* RuW$_{2}$Te$_{4}$ (ruthenium tungsten telluride) (P1, no. 1): r2SCAN+rVV10 bulk over shear modulus 1.80, longitudinal sound speed 3.01 km/s, transverse sound speed 1.70 km/s, mean sound speed 1.89 km/s, Debye temperature 192 K, minimum lattice thermal conductivity 0.41 W/(m K)